r²SCAN gives HfZr2C2 (#12) a formation energy per atom of -0.90 eV atom⁻¹.
r²SCAN predicts that PrMg5 (P6/mmm) has a formation energy per atom of -0.06 eV atom⁻¹.
r²SCAN+rVV10 gives P4O8 (#15) a formation energy per atom of -1.94 eV atom⁻¹.
r²SCAN+rVV10 predicts that Sr2Eu2In2N (#141) has a formation energy per atom of -0.72 eV atom⁻¹.
r²SCAN predicts that Ruddlesden-Popper Sr2MoO4 has a formation energy per atom of -2.75 eV atom⁻¹.
r²SCAN predicts that BaTi2Ir2 (#139) has a formation energy per atom of -0.62 eV atom⁻¹.
r²SCAN gives HfTaN3 (#62) a formation energy per atom of -1.49 eV atom⁻¹.
r²SCAN gives Sr2Ga2O5 (Pbca) a formation energy per atom of -2.60 eV atom⁻¹.
r²SCAN gives MoPt15B16 (Cm) a formation energy per atom of -0.18 eV atom⁻¹.
r²SCAN predicts that Ca3Ag2Cl8 (#12) has a formation energy per atom of -2.07 eV atom⁻¹.
r²SCAN predicts that Hf24ZnGe16 (P4/m) (no spin) has a formation energy per atom of -0.70 eV atom⁻¹.
r²SCANh predicts that InTi7O16 (Immm) has a formation energy per atom of -3.05 eV atom⁻¹.